DFT results

According to r2SCAN, cubic MoSnO4 [P2_13] (+3% biaxial strain in the (001) plane, other dimensions held) has a mean distance to the nearest neighbour of 1.829 Å, a shortest distance from O to its first shell of neighbours of 1.740 Å and a longest distance from O to its first shell of neighbours of 1.781 Å.